Simulation summary

Crystal & Space group & Theory & Remark & Surface energy per unit area [J/m2] \\
\hline
(3-1-21)-oriented Hf6CN2 surface & P-31m & r2SCAN & - & 2.05 \\
(001)-oriented Ag2CdSiTe3S surface & Cm & r2SCAN & may be polar & 0.62 \\